First-principles data

DFT-r2SCAN predicts that PuNiCaS₃ (space group Cmcm) has a resistivity times mean free path along worst axis of 336 ×10⁻¹⁶ Ω m² and a spin polarisation of current of 100 %. DFT-r2SCAN predicts that CuAg₂F₄ (space group Cmmm) has a density of 5.25 g/cm³. DFT-r2SCAN predicts that VCr2Ir5 (space group Immm) has a volume of 14 Å³ per atom. DFT-r2SCAN gives BaLa2Mg9 (space group R-3m) a formation energy of -0.1 eV per atom. DFT-r2SCAN predicts that IrMnTiZr (space group F4̄3m) has a states at the Fermi level of 0.22 per eV per atom. DFT-r2SCAN predicts that Th₅CeS₆ (space group C2/m) has a magnetisation of 0.038 T and a spin polarisation at Fermi level of 10 %. DFT-r2SCAN gives ZrFe4Ge6 (space group I-42m) a plasma frequency of 0.40 eV, a rms Fermi velocity of 1.53 ×10⁵ m/s, a resistivity times mean free path of 506 ×10⁻¹⁶ Ω m², a lowest plasma frequency of 0.30 eV, a highest plasma frequency of 0.55 eV and a resistivity times mean free path along best axis of 296 ×10⁻¹⁶ Ω m². DFT-r2SCAN gives AlCu₇La₂ (space group P4̄m2) a field gradient Vzz (La) of -1.88 ×10²¹ V/m², a field gradient's asymmetry (La) of 0.70, a quadrupole coupling size (La) of 9.36 MHz, a highest NQR line (La) of 1.90 MHz, a field gradient Vzz (Al) of -1.14 ×10²¹ V/m² and a field gradient's asymmetry (Al) of 0.00.